First-principles data

When Ga5Al2As4Sb3 [No. 160] ((10-10) in-plane biaxial strain of -1.5%) is calculated with GGA-PBEsol, the lowest optical phonon at the zone centre (negative if imaginary) is 28.98 cm⁻¹.

We ran GGA-PBEsol on Hf3ZrB2S2 [No. 156] and found that its lowest optical phonon at the zone centre (negative if imaginary) is 79.55 cm⁻¹, its resistivity from phonons at 300 K (in the basal plane) is 19.89 μΩ cm, its resistivity from phonons at 300 K (along c) is 100.8 μΩ cm, its electron-phonon coupling constant λ is 0.388 and its electrons' mean free path at 300 K is 5.691 nm.

We ran r²SCAN on Y3FeSb [No. 221] and found that its density of states within about 0.2 eV of the Fermi level is 1.002 states/eV per atom, its shear modulus (Hill average) is 25.98 GPa, its Young's modulus (Hill average) is 67.98 GPa, its Poisson's ratio (Hill average) is 0.308, its longitudinal speed of sound in a polycrystal is 4.080 km/s and its transverse speed of sound in a polycrystal is 2.148 km/s.

When BaAs [No. 12] is calculated with GGA-PBEsol, the density is 5.514 g/cm³, the mean distance to the nearest neighbour is 2.860 Å, the lattice constant a is 11.44 Å, the lattice constant b is 4.518 Å, the lattice constant c is 5.004 Å and the β of the conventional cell is 98.71 °.

We ran HISS on CsScS2 [No. 194] (-4.5% [1-100] uniaxial strain) and found that its calculated band gap is 2.77 eV.

When SrCa4CdSe6 [No. 12] ((010) in-plane biaxial strain of -2.4%) is calculated with r²SCAN, the calculated smallest direct gap is 2.520 eV.

We ran MACE-MPA-0 (machine-learned potential) on Hf4TaW3Si4 [No. 121] ((001) in-plane biaxial strain of -1.5%) (remark: without LO-TO splitting) and found that its highest zone-center phonon is 354 cm-1.

We ran HSE on TaAgGa2 [No. 123] (remark: doubtful) and found that its mean Fermi velocity is 7.373 10⁵ m/s.

We ran GGA-PBEsol on Sc4MgAg [No. 123] (remark: doubtful) and found that its resistivity from phonons at 300 K (in the basal plane) is 74.50 μΩ cm, its resistivity from phonons at 300 K (along c) is 217.4 μΩ cm, its electron-phonon coupling constant λ is 0.805 and its electrons' mean free path at 300 K is 1.477 nm.

When WAlO4 [No. 65] is calculated with r²SCAN, the density of states within about 0.2 eV of the Fermi level is 0.159 states/eV per atom.

When HgZn3SeTeS2 [No. 25] is calculated with HSE, the calculated band gap is 0.94 eV.

We ran r²SCAN on WFe2Ni [No. 123] (2.5 GPa) and found that its density of states within about 0.2 eV of the Fermi level is 0.497 states/eV per atom, its mean Fermi velocity is 3.747 10⁵ m/s, its spin polarisation near the Fermi level is -46.13 % and its largest spin moment on one atom is 1.688 μB.